{"compound": "Mo₂PtTi₃(110) surface", "space_group": "No. 123", "system": "6.7 Å thick layer", "method": "HSE06 hybrid DFT", "remark": "doubtful: it includes the strain energy of another functional's geometry", "surface energy γ [J/m2]": 2.35}
{"compound": "Mg₂OS", "space_group": "No. 122", "method": "HSE06 hybrid DFT", "volume [A^3/atom]": 16.3}
{"compound": "AuSnTa₆", "space_group": "No. 200", "method": "HSEsol", "volume [A^3/atom]": 17.7}
{"compound": "Cr₈N(100) surface", "space_group": "No. 136", "system": "16.5 Å thick layer", "method": "r2SCAN meta-GGA", "work function Φ [eV]": 4.82}
{"compound": "Ga₃NbTi₄(101) surface", "space_group": "No. 140", "system": "11.2 Å thick layer", "method": "DFT (PBEsol)", "surface energy γ [J/m2]": 2.08}
{"compound": "Au₆RhZr₂(010) surface", "space_group": "No. 12", "system": "7.7 Å thick layer", "method": "HSE06 hybrid DFT", "theoretical band gap E_g [eV]": 0.00}
{"compound": "Nb₃Sn₂V₄(112̄0) surface", "space_group": "No. 164", "system": "4.5 Å thick layer", "method": "DFT (PBEsol)", "work function Φ [eV]": 4.23}
{"compound": "FeHf₆Se₂", "space_group": "No. 157", "system": "neutral Hf vacancy defect (14-fold site), simulation box of 27 atoms", "method": "r2SCAN meta-GGA", "remark": "doubtful: a label or description may not fit the structure that was computed", "average displacement of first-nearest-neighbor atoms away from the defect site [Å]": -0.252}
{"compound": "IrK₂O₄", "space_group": "No. 12", "system": "neutral Ir vacancy defect, simulation box of 28 atoms", "method": "DFT (PBEsol)", "mean density of states in a window of roughly ±0.4 eV centred on E_F [states/eV per atom]": 0.625, "spin polarisation in the vicinity of the Fermi level [%]": 45.26, "M_tot per cell [Bohr magnetons]": 0.998}
{"compound": "Ba2AuN", "space_group": "R-3m", "system": "(11-20) surface, 18.0 Å film", "method": "r²SCAN+D4", "ionization potential (IP) [eV]": 2.53}
{"compound": "Cr₂CuSe₄", "space_group": "No. 141", "system": "Bi substitutional on Cu, site fraction 1/4", "method": "DFT (PBEsol)", "cell length a [Å]": 7.375, "cell parameter along the c axis [Å]": 10.45, "⟨d_NN⟩ (dopant site, 4-fold coordination) [Å]": 2.702, "volume change per atom [%]": 6.449}
{"compound": "GdO₄Sr₂(010) surface", "space_group": "No. 55", "system": "10.0 Å thick layer", "method": "HSE06 hybrid DFT", "remark": "doubtful", "conduction band minimum below the vacuum level [eV]": 3.95}
{"compound": "FePt₆", "space_group": "No. 71", "method": "r2SCAN meta-GGA", "remark": "doubtful: it includes the strain energy of another functional's geometry", "enthalpy of formation [eV per atom]": -0.13}
{"compound": "C₆Ta₃Ti₂W", "space_group": "No. 2", "system": "neutral Ta vacancy defect (site 1 of 2), 24-atom cell, μ_i = μ_i(pure element)", "method": "DFT (PBEsol)", "formation enthalpy [eV]": 5.56}
{"compound": "Cd2SnSiP4", "space_group": "I-4", "system": "(100) surface, 8.6 Å film", "method": "MS1", "conduction band minimum below the vacuum level [eV]": 4.01}
{"compound": "Cu₂O₂Se₂Sr₂Zn(100) surface", "space_group": "No. 139", "system": "6.0 Å thick layer", "method": "r2SCAN meta-GGA", "surface energy γ [J/m2]": 0.87}
{"compound": "Ir₅Ti", "space_group": "No. 65", "system": "neutral Ir-on-Ti antisite defect, 36-atom host supercell, Ir-rich regime", "method": "HSE06 hybrid DFT", "remark": "doubtful: it includes the strain energy of another functional's geometry", "formation enthalpy [eV]": 0.26}
{"compound": "Bi₄Mg₅Sr", "space_group": "No. 164", "method": "r2SCAN meta-GGA", "cell length a [Å]": 4.742, "cell parameter along the c axis [Å]": 15.40}
{"compound": "BaIn₃Pt(100) surface", "space_group": "No. 129", "system": "7.2 Å thick layer", "method": "DFT (PBEsol)", "mean density of states in a window of roughly ±0.2 eV centred on E_F [states/eV per atom]": 0.683}
{"compound": "YWO4", "space_group": "Cmmm", "system": "(010) surface, 3.4 Å film", "method": "DFT (PBEsol)", "surface energy γ [J/m2]": 1.01}
{"compound": "sulvanite-type Cu₃Se₄V", "system": "Ni substitutional on Cu, site fraction 1/12", "method": "r2SCAN meta-GGA", "cell length a [Å]": 5.575, "⟨d_NN⟩ (dopant site, 4-fold coordination) [Å]": 2.342, "volume change per atom [%]": -0.508}
{"compound": "MgYSc4Se8", "space_group": "R3m", "method": "optB88-vdW", "mean density of states in a window of roughly ±0.4 eV centred on E_F [states/eV per atom]": 0.569}
{"compound": "Ca₃GeIn₃Pd₂", "space_group": "No. 157", "system": "neutral In-on-Ca antisite defect, 27-atom cell, μ_i = μ_i(pure element)", "method": "MACE-MPA-0 (machine-learned potential)", "formation enthalpy [eV]": 1.20}
{"compound": "BrHK₂O", "space_group": "No. 11", "method": "PBE0@PBE", "theoretical band gap E_g [eV]": 6.06}